{"formula": "MnBe2", "sg": "P6_3/mmc", "xc": "GGA-PBEsol", "lattice constant a [Å]": 4.126, "lattice constant c [Å]": 6.719, "density [g/cm³]": 4.892, "mean distance to the nearest neighbour [Å]": 2.151, "shortest distance from Mn to its first shell of neighbours [Å]": 2.390, "longest distance from Mn to its first shell of neighbours [Å]": 2.544, "experimental value": "a = 4.23, c = 6.91 Å (MgZn2 type (C14)), density 4.494 g/cm³ (X-ray density)"}
{"formula": "Al3In2As5", "sg": "R3m", "case": "(0001) plane strained biaxially by +3%", "xc": "GFN1-xTB (tight binding)", "energy relative to the unstrained cell [meV/atom]": 11.34, "mean in-plane stress, positive in tension [GPa]": 2.494}
{"formula": "ScLiAg2Cl6", "sg": "Fm-3m", "xc": "HSE06", "calculated band gap [eV]": 2.9}
{"formula": "SnSiGe2", "sg": "P63mc", "xc": "MACE-MPA-0 (machine-learned potential)", "volume [Å³ per atom]": 26}
{"formula": "wurtzite indium mononitride", "xc": "GGA-PBE", "lattice constant a [Å]": 3.583, "lattice constant c [Å]": 5.790, "density [g/cm³]": 6.647, "mean distance to the nearest neighbour [Å]": 2.184, "shortest distance from In to its first shell of neighbours [Å]": 2.184, "longest distance from In to its first shell of neighbours [Å]": 2.194, "experimental value": "a = 3.54 Å (wurtzite, 298 K), density 6.78 g/cm³ (wurtzite)"}
{"formula": "Ga3Al3N4As2", "sg": "Amm2", "case": "at 10 gigapascals", "xc": "GGA-PBE", "density of states within about 0.4 eV of the Fermi level [states/eV per atom]": 0.205}
{"formula": "ZrSeTe", "case": "ultrathin sheet", "xc": "GGA-PBEsol", "density of states within about 0.2 eV of the Fermi level [states/eV per atom]": 0.230}
{"formula": "NiCoHfSi2", "sg": "C2", "xc": "PET-OMat-S (machine-learned potential)", "shear modulus (Hill average) [GPa]": 79.40, "Young's modulus (Hill average) [GPa]": 207.4, "highest zone-centre vibration of the computed cell [cm⁻¹]": 511.3, "energy relative to the I-4m2 order [meV/atom]": -7.042}
{"formula": "Ca2ZrTiO6", "sg": "I4/m", "xc": "GGA-PBE", "formation energy [eV per atom]": -3.2}
{"formula": "orthorhombic perovskite barium metatitanate", "case": "at 9 gigapascals", "xc": "GGA-PBE", "lowest optical phonon at the zone centre (negative if imaginary) [cm⁻¹]": -74.98, "mean electronic relative permittivity": 6.245, "long-wavelength refractive index (mean over directions)": 2.499, "experimental value": "BaTiO3 (P4mm) at ambient pressure: electronic permittivity 5.76 (square of refractive index); BaTiO3 (orthorhombic, Amm2) at ambient pressure: refractive index 2.395 (at 589 nm, least principal value)"}
{"formula": "SnSSe", "sg": "C2/m", "case": "-1.5% uniaxial strain along [010]", "xc": "PBE+D3(BJ)", "lattice constant a [Å]": 13.56, "lattice constant b [Å]": 3.703, "lattice constant c [Å]": 6.512, "density [g/cm³]": 5.315, "mean distance to the nearest neighbour [Å]": 2.628, "shortest distance from Se to its first shell of neighbours [Å]": 2.704}
{"formula": "SnRuSr2O6", "sg": "I4/m", "xc": "vdW-DF-C09", "remark": "not the ground state", "density of states within about 0.2 eV of the Fermi level [states/eV per atom]": 0.454, "spin polarisation near the Fermi level [%]": -99.00, "largest spin moment on one atom [μB]": 1.349}
{"formula": "AgCu3Br4", "sg": "P-43m", "xc": "LDA", "hole mass (harmonic mean over directions) [m_e]": 0.493}
{"formula": "Nb3HfSe8", "sg": "Cmmm", "xc": "GGA-PBE", "formation energy [eV per atom]": -0.8}
{"formula": "GaAlNP", "sg": "Pmc21", "xc": "GGA-PBEsol", "formation energy [eV per atom]": -0.6}
{"formula": "Au7Eu3B2", "sg": "P6_3/mmc", "xc": "PBE+U", "largest spin moment on one atom [μB]": 6.760}